Simulation summary

Formula; Symmetry; System; Method; Result
pyrite-type OsTe₂; -; 189Os Mössbauer effect; r²SCAN; isomer shift against a source of ¹⁸⁹Ir (Os) 1.16 mm/s
Cr₉Sr₆O₂S₂₂; No. 148; -; r²SCAN; density 3.56 g/cm³
PbCdSe₂O₆; No. 148; -; r²SCAN; "electrons per atom (filled shells, Se 4p) 2.1; band centre from the valence band top (filled shells, Se 4p) -5.00 eV; electrons per atom (filled shells, O 2p) 4.9; band centre from the valence band top (filled shells, O 2p) -2.88 eV"
InTiZr₃; No. 63; -; r²SCAN; "elastic constant (C11) 132 GPa; elastic constant (C12) 70.3 GPa; elastic constant (C13) 100 GPa; elastic constant (C22) 150 GPa; elastic constant (C23) 66.5 GPa; elastic constant (C33) 138 GPa"